Computed values

compound	space group	functional	remark	result
SnPbS2	Fd-3m, cubic	MACE-MPA-0 (machine-learned potential)	-	volume 26.2 Å³/atom
Ge2Bi2STe4	Cm, monoclinic	WC	doubtful: it includes the strain energy of another functional's geometry	energy of formation -0.09 eV/atom